First-principles data

3-atom Zn cluster on the bare (001) surface of tetragonal, β-Mo₂N-type W₂N, most stable three-dimensional or standing geometry by PBEsol (remark: the surface is metastable, as it has a lower form) -> shortest Zn-Zn distance within the cluster 2.48 Å, shortest distance to a surface N atom 2.14 Å, net Bader charge on the cluster -0.06 e, net Hirshfeld spin moment on the cluster 0.0 μB, adhesion energy against the free cluster frozen in this shape (positive if bound) 3.59 eV